Simulation summary

InSc₂N₃ (space group I4/mmm), +1.5% biaxial strain parallel to (001)
functional: PBEsol on HSE06 bands + spin-orbit coupling
remark: doubtful
electron mobility at 300 K (mean over directions): 210.8 cm²/(V s)
electron mobility at 300 K (in the strained plane, on average): 315.8 cm²/(V s)
electron mobility at 300 K (normal to the strained plane): 0.962 cm²/(V s)
hole mobility at 300 K (mean over directions): 123.8 cm²/(V s)
hole mobility at 300 K (in the strained plane, on average): 174.7 cm²/(V s)
hole mobility at 300 K (normal to the strained plane): 21.95 cm²/(V s)

Sr₂N₂Cl (space group C2/c)
functional: HSE06
remark: doubtful: a missing or small moment may come from starting with too little spin, or none
density of states within about 0.4 eV of the Fermi level: 0.146 states/eV per atom

Ir₂Sc₃YMg₄ (space group Amm2), biaxially strained by -2.25% in the (010) plane, cell otherwise fixed
functional: HSE06
density of states within about 0.2 eV of the Fermi level: 0.307 states/eV per atom
energy relative to the unstrained cell: 9.412 meV/atom
mean in-plane stress, positive in tension: -3.220 GPa

ordered Ga₀.₇₅Al₀.₂₅Sb (space group Amm2)
functional: GW (G0W0@HSE06)
calculated band gap: 1.19 eV

In₂AlMg (space group I4̄m2)
functional: MACE-MPA-0 (machine-learned potential)
bulk modulus: 44 GPa

chalcopyrite CuGaS2 (space group I-42d)
functional: evGW@r2SCAN
calculated band gap: 2.06 eV
lab value: band gap = 2.44 eV (chalcopyrite)

CdNi₂Ca (space group R3̄m)
functional: r²SCAN
density: 5.713 g/cm³
mean distance to the nearest neighbour: 2.568 Å
lattice constant a: 4.351 Å
lattice constant c: 14.35 Å
mean distance from the Ca site to its 2 nearest neighbours: 2.685 Å

AlCuIrNb (space group F4̄3m)
functional: PBEsol
remark: without LO-TO splitting
top optical phonon: 284 cm-1

ReTi₂V₉ (space group Cmmm)
functional: OFR2
remark: doubtful: it includes the strain energy of another functional's geometry
energy of mixing from V3Re and V3Ti in the P4/mmm structure: -1.307 meV/atom

Al₃Hg₂ZnSc₆ (space group Cmmm)
functional: PBEsol
density of states within about 0.4 eV of the Fermi level: 0.702 states/eV per atom
shear modulus (Hill average): 36.68 GPa
Young's modulus (Hill average): 96.03 GPa
highest zone-centre vibration of the computed cell: 299.6 cm⁻¹
energy of mixing from Sc2ZnAl and Sc2HgAl in the P4/mmm structure: 5.601 meV/atom
Poisson's ratio (Hill average): 0.309

AlPd₅ (space group P4/mmm)
functional: r²SCAN
volume: 14.6 Å³/atom

ScCuSe2 (space group Pnma)
functional: PBEsol
energy of formation: -1.12 eV/atom

Zn₂MgO₃ (space group P3̄m1)
functional: LDA
remark: doubtful: it includes the strain energy of another functional's geometry
energy of formation: -2.07 eV/atom

Al₃Pt₂ (space group I4/mmm)
functional: PET-OMat-S (machine-learned potential)
volume: 15.1 Å³/atom

PbGe₂S₂Se (space group Cmc2₁), using the PbSn₂S₂Se cell parameters
functional: HSE06
calculated smallest direct gap: 1.809 eV

SnSi₅ (space group P3m1)
functional: PBEsol
volume: 22.1 Å³/atom

Cu₃TaTi₂ (space group P2/m)
functional: MACE-MPA-0 (machine-learned potential)
bulk modulus: 130 GPa

ZrZnO₃ (space group R3̄)
functional: DSH
calculated smallest direct gap: 6.726 eV

ordered AlSe₀.₂₅S₀.₇₅ (space group Cm), using the Ga₄SeS₃ cell parameters
functional: HSE06+D3(BJ)
calculated band gap: 1.72 eV

Cu₅Co (space group P4/mmm), +2.25% [001] uniaxial strain, lateral dimensions fixed
functional: TASK
density of states within about 0.2 eV of the Fermi level: 0.406 states/eV per atom
spin polarisation near the Fermi level: -41.19 %
largest spin moment on one atom: 2.041 μB

Au₃Mg (space group I4/mmm)
functional: r²SCAN
phonon-limited resistivity at 300 K: 5.9 μΩ cm

Ag₂BeGeS₄ (space group I4̄2m)
functional: r²SCAN
remark: doubtful
hole mass (harmonic mean over directions): 0.448 m_e

BiSnTe₃ (space group R3̄)
functional: LDA
volume: 33.8 Å³/atom

CuRh (space group P4/mmm)
functional: r²SCAN
density of states within about 0.2 eV of the Fermi level: 1.008 states/eV per atom
mean Fermi velocity: 3.897 10⁵ m/s
spin polarisation near the Fermi level: -48.30 %
largest spin moment on one atom: 0.860 μB
Drude plasma energy (mean over directions): 6.875 eV
Drude plasma energy (in the basal plane): 7.204 eV